formula & functional & remark & result \\
\hline
melt-quenched amorphous Si-Al-P-O (cation ratio Si:Al:P = 51:38:11) & r²SCAN+rVV10 & a learned potential made the glass & material density 2.53 g/cc \\
melt-quenched amorphous Ta-Te-O (cation ratio Ta:Te = 35:65) & r²SCAN+rVV10 & a learned potential made the glass & material density 6.18 g/cc \\
melt-quenched amorphous SiN0.961 (ρ = 2.488 g/cm³) & r²SCAN & a learned potential made the glass & static dielectric constant 10.100 \\
amorphous Si68Ca32 oxynitride with 18% N & r²SCAN+rVV10 & a learned potential made the glass; this method failed its lab check; its conductivities tend to be low & 600 K thermal conductivity by the Allen-Feldman (AF) method 1.03 W m-1 K-1 \\